Computed values

La$_{3}$Rh$_{8}$Pt (R$\bar{3}$m) | r2SCAN | reflectance at a wavelength of 450 nm 57 % | reflectance at a wavelength of 550 nm 62 % | reflectance at a wavelength of 633 nm 66 % | reflectance at a wavelength of 650 nm 67 %
Ti2IrIn (P4/mmm) | r2SCAN | reflectance at a wavelength of 450 nm 49 % | reflectance at a wavelength of 550 nm 51 % | reflectance at a wavelength of 633 nm 58 % | reflectance at a wavelength of 650 nm 59 %
YZr$_{2}$Zn$_{3}$ (P4/mmm) | r2SCAN | reflectance at a wavelength of 450 nm 50 % | reflectance at a wavelength of 550 nm 55 % | reflectance at a wavelength of 633 nm 52 % | reflectance at a wavelength of 650 nm 52 %
PtSbAs (P2$_{1}$/c) | r2SCAN | reflectance at a wavelength of 450 nm 55 % | reflectance at a wavelength of 550 nm 53 % | reflectance at a wavelength of 633 nm 53 % | reflectance at a wavelength of 650 nm 52 %
La4BiAs3 (Pmmm) | r2SCAN+rVV10 | reflectance at a wavelength of 450 nm 36 % | reflectance at a wavelength of 550 nm 32 % | reflectance at a wavelength of 633 nm 34 % | reflectance at a wavelength of 650 nm 34 %
Ru$_{2}$Rh$_{9}$Pt (P4/mmm) | r2SCAN | reflectance at a wavelength of 450 nm 77 % | reflectance at a wavelength of 550 nm 81 % | reflectance at a wavelength of 633 nm 82 % | reflectance at a wavelength of 650 nm 81 %
Sc$_{3}$TiP$_{4}$ (Cmmm) | r2SCAN | reflectance at a wavelength of 450 nm 41 % | reflectance at a wavelength of 550 nm 43 % | reflectance at a wavelength of 633 nm 41 % | reflectance at a wavelength of 650 nm 40 %
Pd$_{5}$Bi$_{2}$Se$_{2}$ (C2/m) | r2SCAN | reflectance at a wavelength of 450 nm 54 % | reflectance at a wavelength of 550 nm 57 % | reflectance at a wavelength of 633 nm 58 % | reflectance at a wavelength of 650 nm 58 %